Formula  Space group  Method  Result  measured
Bi₆PbO₁₂  R3̄  r²SCAN  volumetric mass density 9.35 g cm⁻³; energy relative to competing phases 87 meV atom⁻¹; atomisation energy per atom 3.77 eV/atom; electronic DOS g(EF) 0.47 per eV per atom  -
TaSe  R3̄m  r2SCAN+D4  volumetric mass density 10.13 g cm⁻³; energy relative to competing phases 61 meV atom⁻¹; electronic DOS g(EF) 0.34 per eV per atom  -
Ga2Te5  I4/m  r2SCAN+rVV10  volumetric mass density 5.87 g cm⁻³; energy relative to competing phases -15 meV atom⁻¹; atomisation energy per atom 2.94 eV/atom  density 5.85 g/cm³ (tetragonal)
ZnCu₂SiTeS₃  P1  r2SCAN+rVV10  volumetric mass density 4.70 g cm⁻³; energy relative to competing phases 46 meV atom⁻¹; atomisation energy per atom 3.83 eV/atom  -
ScRh6GeP3  P-6  r²SCAN  volumetric mass density 8.69 g cm⁻³; energy relative to competing phases 29 meV atom⁻¹; atomisation energy per atom 5.52 eV/atom; electronic DOS g(EF) 0.44 per eV per atom  -
Ba2TiS4  Pnma  r²SCAN  volumetric mass density 3.83 g cm⁻³; energy relative to competing phases -15 meV atom⁻¹; atomisation energy per atom 5.06 eV/atom  -
RuYCaSrO₆  Pc  r²SCAN  volumetric mass density 5.20 g cm⁻³; energy relative to competing phases 17 meV atom⁻¹; atomisation energy per atom 5.84 eV/atom  -
GaPdSm  Pnma  r²SCAN  volumetric mass density 8.90 g cm⁻³; energy relative to competing phases -32 meV atom⁻¹; electronic DOS g(EF) 0.56 per eV per atom  -
BaSr₂P₂O₈  R3̄m  r²SCAN  volumetric mass density 4.81 g cm⁻³; energy relative to competing phases 13 meV atom⁻¹; atomisation energy per atom 5.85 eV/atom  -
SnAg₂SeS₂  Cmc2₁  r2SCAN+rVV10  volumetric mass density 5.26 g cm⁻³; energy relative to competing phases 40 meV atom⁻¹; atomisation energy per atom 3.39 eV/atom  -
HgSiN₂  Pna2₁  r²SCAN  volumetric mass density 8.71 g cm⁻³; energy relative to competing phases 414 meV atom⁻¹; atomisation energy per atom 4.01 eV/atom  -
CuHf₄Si₄  C2/m  r²SCAN  volumetric mass density 10.07 g cm⁻³; energy relative to competing phases -9 meV atom⁻¹; atomisation energy per atom 6.13 eV/atom; electronic DOS g(EF) 0.32 per eV per atom  -
Ti₄MgO₉  C2/m  r²SCAN  volumetric mass density 4.27 g cm⁻³; energy relative to competing phases 129 meV atom⁻¹; atomisation energy per atom 6.45 eV/atom  -
NaRbO  P4/nmm  r2SCAN+rVV10  volumetric mass density 3.96 g cm⁻³; energy relative to competing phases -17 meV atom⁻¹; atomisation energy per atom 2.87 eV/atom  -
cubic GeTe  Fm-3m  r²SCAN  volumetric mass density 6.23 g cm⁻³; energy relative to competing phases 70 meV atom⁻¹; atomisation energy per atom 3.07 eV/atom  density 6.16 g/cm³ (cubic, 298 K); GeTe (R3m): cohesive energy 589 kJ/mol, or 3.05 eV per atom (heats of formation)
GaSc₃S  Pnma  r²SCAN  volumetric mass density 3.96 g cm⁻³; energy relative to competing phases 25 meV atom⁻¹; atomisation energy per atom 4.72 eV/atom; electronic DOS g(EF) 0.53 per eV per atom  -
Al₂Ti₃O  P4₁32  r²SCAN  volumetric mass density 4.35 g cm⁻³; energy relative to competing phases -48 meV atom⁻¹; atomisation energy per atom 5.29 eV/atom; electronic DOS g(EF) 0.38 per eV per atom  -
wurtzite magnesium selenide  P6₃mc  r2SCAN+rVV10  volumetric mass density 3.29 g cm⁻³; energy relative to competing phases 19 meV atom⁻¹; atomisation energy per atom 3.71 eV/atom  MgSe (cubic): density 4.2 g/cm³; MgSe (phase not stated): cohesive energy 662 kJ/mol, or 3.43 eV per atom (heats of formation)
Al₈GeO₁₄  Pmc2₁  r²SCAN  volumetric mass density 3.21 g cm⁻³; energy relative to competing phases 96 meV atom⁻¹; atomisation energy per atom 6.17 eV/atom  -
titanium(IV) oxide  P2₁/m  r²SCAN  volumetric mass density 4.53 g cm⁻³; energy relative to competing phases 65 meV atom⁻¹; atomisation energy per atom 6.72 eV/atom  TiO2 (phase not stated): density 4.2 g/cm³ (300 K), cohesive energy 435 kcal/mol
Ni4Rh  I4/m  r²SCAN  volumetric mass density 9.94 g cm⁻³; energy relative to competing phases -1 meV atom⁻¹; atomisation energy per atom 4.79 eV/atom; electronic DOS g(EF) 1.12 per eV per atom  -
potassium strontium orthophosphate  Pnma  r2SCAN+rVV10  volumetric mass density 3.82 g cm⁻³; energy relative to competing phases -40 meV atom⁻¹; atomisation energy per atom 5.51 eV/atom  -
BaMg5Al2  Immm  r²SCAN  volumetric mass density 2.47 g cm⁻³; energy relative to competing phases 20 meV atom⁻¹; electronic DOS g(EF) 0.39 per eV per atom  -
CoLaGe₂  Cmcm  r²SCAN  volumetric mass density 7.34 g cm⁻³; energy relative to competing phases -22 meV atom⁻¹; electronic DOS g(EF) 0.33 per eV per atom  -